GdOs₃BeB (gadolinium osmium beryllium boride) [P6₃/mmc] by DFT-r2SCAN => G-modulus 81 GPa, Young's modulus 218 GPa